compound	symmetry	system	method	remark	result
Sr2CuPd3P4	P-4m2, No. 115	under biaxial strain of -3% in the (001) plane	revTPSS	doubtful	electronic DOS in a window of about ±0.2 eV centered on the Fermi energy 0.317 states/eV per atom
ReNiZn4Cd2	P4/mmm, No. 123	-	EV93	-	optical reflectivity at a wavelength of 589 nm 44.15 %; refractive index n (λ = 589 nm) 3.231; extinction coefficient at 589 nm 2.289; refractive index n (λ = 193 nm) 1.058; extinction coefficient at 193 nm 2.390